PBEsol on HSE06 geometries gives Ta on Ga's site in zinc-blende GaAs (space group F-43m) (charge 0, spin 1, about Td symmetry, nucleus: As with 3 Ga at 2.46 Å and 1 Ta at 2.52 Å, 2.52 Å from the atom with the most spin, mean of 4 alike) a ⁷⁵As nuclear quadrupole coupling constant of -84.7 MHz and a spin-up minus spin-down electron count in the atom's Voronoi cell of 0.039 electrons.